A 2D sheet of monoclinic W2Mo3S5Se5 (Cm) (1L nanosheet) was studied in HSE06+D3(BJ), where its computed band-gap energy equals 2.03 eV. Within DFT (PBEsol), the (100) face of tetragonal Mg3WRh4 (I4/mmm) (thickness t = 10.9 Å) is found to have a workfunction of 4.45 eV. Within HSE06 hybrid DFT, a neutral Mo vacancy defect (Va(Mo)) (next to 8 Mo) in tetragonal VMo8 (I4/mmm) (supercell of 27 atoms) is found to have an electronic density of states near the Fermi level (within about 0.4 eV) of 0.533 states/eV per atom. Within WC, a Ga atom occupying a Sn lattice site (Ga(Sn)) in L21 NbNi2Sn (on 1 of 8 sublattice sites) (remark: doubtful) is found to have an electronic density of states near the Fermi level (within about 0.4 eV) of 0.625 states/eV per atom. Within DFT (PBEsol), the (11-20) face of trigonal LiLuSTe (P3m1) (thickness t = 6.1 Å) is found to have a surface energy σ of 0.69 J m⁻². Within MACE-MPA-0 (machine-learned potential), Bi substituting for Sb in LaYSbTe (R3m) (1 in 7) is found to have a substitution energy E_sub of 0.57 eV. The (10-10) face of hexagonal Zr2TiAl3 (P63/mmc) (thickness t = 14.0 Å) was studied in HSE06 hybrid DFT, where its electronic density of states near the Fermi level (within about 0.2 eV) equals 0.710 states/eV per atom. Within DFT (PBEsol), a Co atom occupying a Fe lattice site (Co(Fe)) (site 3 of 5) in triclinic Fe10O11 (P-1) (on 1 of 20 sublattice sites) (remark: not the ground state) is found to have an electronic density of states near the Fermi level (within about 0.4 eV) of 0.732 states/eV per atom, an electron spin polarization in an energy window around EF of -59.78 %, a net μ_spin per cell of 82.79 Bohr magnetons and a largest on-site spin moment of 3.647 Bohr magnetons. The (110) face of cubic MoMnFeAl (F-43m) (thickness t = 4.1 Å) was studied in rev-vdW-DF2, where its net magnetic moment μ equals 0.71 μB/atom. The (001) face of orthorhombic ScZnSn (Pnma) (thickness t = 12.3 Å) was studied in HSEsol, where its computed band-gap energy equals 0.00 eV. Within optPBE-vdW, monoclinic In3PAs2 (Pm) is found to have an atomic volume of 29.0 A^3/atom. Within HSE06 hybrid DFT, the (001) face of monoclinic germanium dioxide (C2/m) (thickness t = 15.1 Å) is found to have an average nearest-neighbor distance of 1.860 Å, a film thickness t from the outermost nuclear positions of 15.36 Å and a min. internuclear distance of 1.798 Å.